Calculated properties

Task: estimate the r2SCAN+rVV10 result for the etch step Br(g) → Br (on the site's own Ge), with none of the surface's bonds parted (the first reaction of Br• near the Ge-Ge dimer bond of (*Ge)2(*GeCl)GeCl) on Ge(100)-(2×1), with one Cl on each dimer atom (1.28 nm² cell) (remark: its electronic state is in doubt).
Answer: length of the new Ge-Br bond in the product 2.40 Å